First-principles data

orthorhombic ZrAu<sub>3</sub> in Pmmn, biaxial ε<sub>∥</sub> = -3%, (010) plane by r²SCAN -> distance from gold to the furthest atom in its first coordination sphere 3.267 Å, (010) out-of-plane strain 4.763 %
orthorhombic La<sub>2</sub>Ni<sub>2</sub>Au in Cmmm by r²SCAN -> distance from gold to the furthest atom in its first coordination sphere 2.764 Å
monoclinic Mg<sub>2</sub>Pd<sub>5</sub>Ag<sub>3</sub>Au<sub>2</sub> in Cm, at a pressure of 5 GPa by r²SCAN -> distance from gold to the furthest atom in its first coordination sphere 2.829 Å, relative volume change -3.368 %
CaAu2GeS2Se2 in C2, +2.4% biaxial strain in the (100) plane by HSE06+D3 -> distance from gold to the furthest atom in its first coordination sphere 2.443 Å, (100) out-of-plane strain -3.179 %
orthorhombic CsUAuTe<sub>3</sub> in Cmcm by GGA-PBEsol -> distance from gold to the furthest atom in its first coordination sphere 2.765 Å
SmAuGe in Cmc21, -2% biaxial strain in the (0001) plane by GGA-PBEsol -> distance from gold to the furthest atom in its first coordination sphere 2.531 Å, (0001) out-of-plane strain 3.625 %
monoclinic Ni<sub>3</sub>AuSn<sub>2</sub>Sb in Cm, biaxial ε<sub>∥</sub> = +1%, (001) plane by r²SCAN -> distance from gold to the furthest atom in its first coordination sphere 2.839 Å, (001) out-of-plane strain -0.907 %
orthorhombic Au<sub>4</sub>InSb<sub>3</sub> in Cmmm, biaxial ε<sub>∥</sub> = -1.5%, (010) plane by r²SCAN -> distance from gold to the furthest atom in its first coordination sphere 2.897 Å, (010) out-of-plane strain 1.225 %